Simulation summary

Compound, System, Functional, Shortest Si_ads–Rh_surf bond distance [Å]
adsorbed SiH2Cl2 on bare Rh(111), "coverage 1.01 per nm², reacted: split into SiCl2 (on Rh) and 2 × H (on Rh), 2 Si-H bonds opened", vdW-DF2, 2.33